{"formula": "silicon dioxide", "sg": "P1, triclinic", "case": "-2.4% biaxial strain in the (001) plane", "xc": "Vashishta (force field)", "strain-induced change in total energy [meV per atom]": 3.191, "direction-averaged in-plane stress σ_ip (positive for tension) [GPa]": -1.282}
{"formula": "delafossite AgAlO2", "sg": "R-3m", "xc": "DFT (PBE)", "CBM effective mass [m₀]": 0.47}
{"formula": "Cu3S2Se", "sg": "P-6m2, hexagonal", "case": "-2.4% uniaxial strain along [0001]", "xc": "SevenNet-l3i5 (machine-learned potential)", "strain-induced change in total energy [meV per atom]": 4.246, "uniaxial stress (+ tensile, − compressive) [GPa]": -3.150}
{"formula": "SnBiSbS4", "sg": "I-4m2, tetragonal", "case": "at 3 GPa", "xc": "optB88-vdW", "mean atomic volume [Å^3/atom]": 25.3}
{"formula": "K2TiCl6", "sg": "P21/c", "xc": "DFT (PBEsol)", "remark": "doubtful", "CBM effective mass [m₀]": 2.49}
{"formula": "In3As2Sb", "sg": "P3m1, trigonal", "xc": "MACE-MPA-0 (machine-learned potential)", "Hill shear modulus [GPa]": 18.04, "Young's modulus (Voigt–Reuss–Hill average) [GPa]": 47.88, "C11 [GPa]": 76.41, "C12 [GPa]": 34.01, "C13 [GPa]": 28.75, "C33 [GPa]": 79.89}
{"formula": "Mn-Fe-Pt compound MnFePt", "sg": "I4mm, tetragonal", "xc": "DFT (PBE)", "calculated bandgap energy [eV]": 0.00}
{"formula": "hafnium monocarbide", "sg": "P63mc, hexagonal", "case": "started as P63mc (form 1)", "xc": "DFT (PBE)", "cell parameter a [Å]": 3.664, "lattice parameter c [Å]": 10.82, "ρ_calc [g/cc]": 10.06, "avg. NN distance r_NN [Å]": 2.160, "minimum distance from Hf to any other atom [Å]": 2.137, "experiment": "HfC (Fm-3m): density 12.65 g/cm³ (ceramic)"}
{"formula": "rock-salt potassium fluoride", "xc": "GW (G0W0 from PBE)", "calculated bandgap energy [eV]": 9.78, "experiment": "band gap 11.0 eV (rock-salt, approximate)"}
{"formula": "Mn-Co-Ni compound Mn4CoNi5", "sg": "P4/mmm, tetragonal", "xc": "PET-OMat-S (machine-learned potential)", "remark": "doubtful: it relaxed to a cell whose proportions differ from the given one's by over 8%", "bulk modulus B_0 [GPa]": 145}
{"formula": "In2Ga2P3Sb", "sg": "Amm2, orthorhombic", "xc": "DFT (PBE)", "mean atomic volume [Å^3/atom]": 25.8}
{"formula": "AlBNAs", "sg": "P-6m2, hexagonal", "xc": "PBE+D3(BJ)", "remark": "doubtful", "Hill shear modulus [GPa]": 48.85, "Young's modulus (Voigt–Reuss–Hill average) [GPa]": 121.6, "C11 [GPa]": 411.4, "C12 [GPa]": 148.8, "C13 [GPa]": 2.42, "C33 [GPa]": 32.63}